DFT results

Q: What does r²SCAN give for Ti₄RuIr₇Al₄ in C2/m, no. 12 (near pair)?
A: The d_min(Ru–Ru) is 2.976 Å.

Task: estimate the r²SCAN result for Sc7RuN8 in P4/mmm (far pair).
Answer: d_min(Ru–Ru) 4.452 Å